[DFT-PBEsol] Fe₂Si [P3̄m1, #164], Cu_Fe defect (next to 3 Fe and 5 Si), 1-in-24 replacement: a = 3.887 Å, unit-cell parameter c = 4.795 Å, average bond length at the dopant site (8 nearest neighbors) = 2.410 Å, relative change in volume per atom = 0.596 %
[MACE-MPA-0 (machine-learned potential)] W₃VS₇Se [Pm, #6], neutral Vac_S defect (site 3 of 7), supercell size: 24 atoms, reference: pure elements (remark: doubtful: it includes the strain energy of another functional's geometry): ΔEf = 2.26 eV
[DFT-PBEsol] FeCo₃ [Pm3̄m, #221]: density of states within about 0.4 eV of the Fermi energy = 1.206 states/eV per atom, spin polarization around the Fermi energy = -36.40 %, maximum local spin moment = 2.572 μB
[r²SCAN+rVV10] theta-MnN [I4/mmm, #139], Sb_Mn defect, 1-in-16 replacement: density of states within about 0.4 eV of the Fermi energy = 0.304 states/eV per atom, spin polarization around the Fermi energy = 4.89 %, total spin magnetic moment of the cell = 3.198 μB, maximum local spin moment = 3.717 μB
[DFT-HSE06] Mg₄Ir₂GeSi [P6̄m2, #187] (remark: doubtful: it includes the strain energy of another functional's geometry): ΔHf = -0.61 eV per atom
[PBEsol+DMFT] HfNbAu(100) surface [P4/nmm, #129], d_slab = 3.4 Å: theoretical energy band gap = 0.00 eV
[HSE12s] In2Ge2O7 [Fd-3m], Na substituting for Ge, 1 in 8: theoretical largest energy gap near the Fermi level = 1.524 eV, theoretical gap between the highest occupied and lowest unoccupied levels = 0.325 eV, total spin magnetic moment of the cell = 3 μB, maximum local spin moment = 0.479 μB; vs expt.: undoped In2Ge2O7 (C2/m): band gap = 4.43 eV
[r²SCAN+D3(BJ)-ATM] Mo2Ga2C [P63/mmc], Al substituting for Ga, 1 in 16: density of states within about 0.4 eV of the Fermi energy = 0.391 states/eV per atom
[DFT-PBEsol] Au₃Ag [Pmm2, #25], neutral Au_Ag defect, 32-atom cell, Ag-rich growth conditions: ΔEf = 0.16 eV
[DFT-HSE06] PbSnSSe(010) surface [Cm, #8], d_slab = 4.2 Å: surface energy = 0.20 J/m²
[MS-B86bl] Y₃PSb₂(110) surface [I4/mmm, #139], d_slab = 11.9 Å: work function Φ = 3.88 eV
[DFT-r2SCAN] Hf₂Pt₃(001) surface [I4/mmm, #139], d_slab = 14.6 Å (remark: doubtful): density of states within about 0.2 eV of the Fermi energy = 0.772 states/eV per atom
[DFT-r2SCAN] TaCu₅, (101)-oriented slab, t_film ≈ 10 Å, surface ∥ parent {301}_tet, Pt replacing the outermost Cu: work function Φ = 5.03 eV
[GAM] Ba₂CdReO₆ [Fm3̄m, #225]: density of states within about 0.4 eV of the Fermi energy = 0.393 states/eV per atom, spin polarization around the Fermi energy = 75.77 %, maximum local spin moment = 0.747 μB
[HSE06+D3] ZrSnS₄ [Pmc2₁, #26], free-standing 2D crystal, thickness 1 layer: theoretical min. direct gap = 1.844 eV
[SG4] Ba6Mg2In [Fmmm], (100) surface, 9.1 Å film: work function Φ = 2.47 eV
[DFT-r2SCAN] LaYSeS [R3m, #160], neutral V_Y defect, supercell size: 28 atoms, reference: pure elements: ΔEf = 1.80 eV
[rev-vdW-DF2] LaGaGe [P3m1], Cu substituting for Ga, 1 in 8 (remark: doubtful: it includes the strain energy of another functional's geometry): substitutional energy = 0.14 eV
[HSE06+D3(BJ)] GaB3N2P2 [Cm]: density of states within about 0.4 eV of the Fermi energy = 0.088 states/eV per atom
[DFT-r2SCAN] Pt3Ag2 [I4/mmm], (101) surface, 8.3 Å film: theoretical energy band gap = 0.00 eV
[DFT (LDA)] YNbSi [P4/nmm], (001) surface, 15.4 Å film: density of states within about 0.2 eV of the Fermi energy = 0.855 states/eV per atom
[DFT-HSE06] Hf₄ZrN₄ [I4/m, #87], W_Hf defect, 1-in-16 replacement (remark: doubtful: it includes the strain energy of another functional's geometry): substitutional energy = 3.20 eV
[HISS] Al₅As₃Sb₂(010) surface [Imm2, #44], d_slab = 10.4 Å: EA = 4.40 eV
[DFT-HSE06] Zr₂PtNi₃Si₄ [P4̄m2, #115], neutral Si_Pt defect, supercell of 40 atoms: density of states within about 0.4 eV of the Fermi energy = 0.300 states/eV per atom
[DFT (LDA)] WSTe, neutral V_S defect in a sheet, supercell size: 36 atoms, reference: pure elements (remark: doubtful: it includes the strain energy of another functional's geometry): ΔEf = 3.52 eV
[r²SCAN-L] NbWTi₂O₈ [Cmm2, #35], neutral Nb_Ti defect (site 2 of 2), supercell of 24 atoms: density of states within about 0.4 eV of the Fermi energy = 0.403 states/eV per atom
[DFT-r2SCAN] AsP, neutral V_As defect in a sheet, supercell of 32 atoms (remark: doubtful: a missing or small moment may come from starting with too little spin, or none): theoretical largest energy gap near the Fermi level = 1.128 eV, theoretical gap between the highest occupied and lowest unoccupied levels = 0.000 eV
[DFT-HSE06] beta1-Cu₃Al [Fm3̄m, #225], Ru_Al defect, 1-in-8 replacement (remark: doubtful: it includes the strain energy of another functional's geometry): substitutional energy = 2.31 eV
[DFT (LDA)] TiTaNbIr [F4̄3m, #216], neutral Nb_Ta defect, supercell size: 32 atoms, reference: pure elements (remark: doubtful: it includes the strain energy of another functional's geometry): ΔEf = 0.13 eV
[DFT-HSE06] Mg₃Pt₂PdGa₃ [P31m, #157], neutral Ga_Pt defect, supercell size: 27 atoms, reference: pure elements (remark: doubtful: it includes the strain energy of another functional's geometry): ΔEf = 1.86 eV
[DFT-r2SCAN] CrRu₅ [Amm2, #38]: a = 4.236 Å, lattice constant b = 2.694 Å, unit-cell parameter c = 13.91 Å, crystal density = 11.66 g cm⁻³, ⟨dNN⟩ = 2.616 Å, avg. distance from Ru to its 12 NNs = 2.659 Å
[rVV10] ZrMoSe₄ [Cm, #8], free-standing 2D crystal, thickness 1 layer: ΔHf = -0.73 eV per atom